Simulation summary

| compound | symmetry | system | functional | remark | result |
|---|---|---|---|---|---|
| [Zn(C2H2N3)(H2O)5]+ in aqueous media | - | octahedral, singlet, ligand bound by 1 ring N; ligand, in any protonation state: 1,2,3-triazole | ωB97M-V/SMD//B3LYP-D4 with no outer waters | - | HOMO energy level (E_HOMO) -9.468 eV; E_LUMO (possibly a diffuse state) 0.491 eV; continuum solvation free energy ΔG_solv -309.9 kJ/mol; μ (center-of-mass origin) 8.36 D |
| the gas-phase dissociative ionization e⁻ + AlOI → AlI⁺ + O + 2 e⁻ | - | - | ωB97M-V//ωB97X-D3(BJ) | not checked against measurements | thermochemical threshold Eth(0 K) 13.05 eV |
| aqueous cleavage of the Si-O bond of Si(OSiH3)(OH)2-OSiH3 (a cluster model of SiO2) by water (helped by NH4⁺) | - | 3 additional explicit water molecules, 1 M etchant, associative mechanism | r2SCAN-D4/SMD//B3LYP-D4 | this method missed its lab check; in ωB97M-V/SMD it lies below a neighboring minimum, so is no barrier from that side | Gibbs free energy of the first transition state (Si-O bond formation) relative to the separated reactants at 25 °C 62.1 kJ/mol; ΔG‡ for H transfer via TS3 measured from the separated reactants at 25 °C 70.5 kJ/mol |
| La in place of Hf paired with a vacancy of O at the 180° domain wall on (010) in polar orthorhombic (Pca21) HfO2 | - | with the tetragonal pattern reversed and the polar layers in register, which is locally Pbca, charge +1, defect at (0, 0, 0) and (-0.25, -0.25, 0.25) of the non-polar parent's cell, 3-fold O site, one defect per 53 Å² of wall, wall moving with oxygen crossing the cation plane | r2SCAN+rVV10 | not checked against measurements; uncorrected for its images' field, which can attract the wall | energy barrier for the domain wall to step through the defect in the easier direction 0.523 eV; domain-wall step barrier through the defect, harder direction 0.573 eV; highest overall energy barrier for domain-wall motion past the defect in the easier direction 1.054 eV; highest overall energy barrier for domain-wall motion past the defect in the harder direction 1.060 eV |
| gaseous AlCl(NMe2)2 | - | name: chlorobis(dimethylamido)aluminium | ωB97X-D3(BJ) | - | Hirshfeld charge of the aluminum atom 0.57 e; Hirshfeld charge of the chlorine atom -0.22 e; Hirshfeld charge per dimethylamido ligand -0.17 e |
| isolated neutral Ca–Te diatomic system | - | lowest-energy state found, separate α and β spatial orbitals | scalar-relativistic r2SCAN | - | twice the total spin projection (2S_z) at 1.2 Å 2; twice the total spin projection (2S_z) at 1.3 Å 2; twice the total spin projection (2S_z) at 1.4 Å 2; twice the total spin projection (2S_z) at 1.5 Å 0.00; twice the total spin projection (2S_z) at 1.6 Å 0.00; twice the total spin projection (2S_z) at 1.8 Å 0.00 |
| clean Co(0001) surface | - | surface Co atom (bonded to 9 Co, and to O of the adsorbate; 0.1 Å above the adsorbate-free surface's top heavy atom; one of 3 alike) beside adsorbed atomic O, at a coverage of 1.19/nm² | r2SCAN+rVV10 | - | min. Co-Co bond distance 2.43 Å; max. Co-Co bond distance 2.56 Å; r(Co_surf–O_ads) 1.85 Å |
| amorphous oxide with a metal composition of In:Ga:Zn = 2:2:1 | - | O atom (bonded to 2 In and 1 Ga at 1.82 to 2.13 Å), quenched structure 1, no defects | r2SCAN with semicore states | such values missed their lab check; a learned potential made the glass | oxygen-17 quadrupolar coupling C_Q 5.05 MHz |
| tetragonal BaTiO3 | P4mm | Ge on Ba's site | HSE06 | the perfect host is probably unstable at 0 K; a further charge may be stable | most positive stable charge 2 e; q_min (lowest stable charge state) 0.00 e |
| AlSb (aluminum antimonide) | - | substitutional silicon on the antimony site, in the q = -1 charge state | PBEsol (partly with r2SCAN force constants) + T-matrix | not checked against measurements; the defect's scattering is probably a little low; a weak resonance can come from the cell's size | resonant frequency of phonon–defect scattering 2.8 THz |
| InGaZnO4 (IGZO) | P2/m, monoclinic | zinc vacancy, cation-ordered structure, total magnetic moment 1 μB for q = -1 and 0 μB for q = -2 | r2SCAN + one-dimensional multiphonon theory with HSE06 coupling | one charge is never the lowest (negative U); such values missed their lab check badly, and real capture can be far faster | direct multiphonon electron capture cross-section at 300 K, charge state -1 2.5e-20 cm² |
| gaseous SbF | - | name: antimony monofluoride | ωB97X-D3(BJ) | - | Hirshfeld charge of the antimony atom 0.27 e; Hirshfeld charge of the fluorine atom -0.27 e; Hirshfeld spin on Sb 1.89; Hirshfeld spin on F 0.11 |